| Compound | Space group | Case | Method | Result |
|---|---|---|---|---|
| orthorhombic ordered Sn0.5Si0.25Ge0.25O2 | Cmmm, orthorhombic | at 2 GPa | SevenNet-0 (machine-learned potential) | cell volume per atom 10.6 A^3/atom |
| YN | Fm-3m | on the lattice of ScN | PW91 | theoretical bandgap energy 0.00 eV |